Computed values

| Formula | Case | Method | Remark | ¹⁷O QCC (C_Q) [MHz] |
|---|---|---|---|---|
| amorphous InGaZnO4 | O atom (bonded to 2 Ga and 1 Zn; 2.68 Å from the defect) at interstitial H (charge -1; as H on metal; nearest metals Ga at 1.9 Å, In at 1.9 Å, Ga at 3.2 Å, Ga at 3.2 Å and Ga at 3.4 Å) | HSE06 on r2SCAN geometries | such values missed their lab check; a learned potential made the glass; usually not the lowest form at this charge; includes a lasting rearrangement of the glass | 4.28 |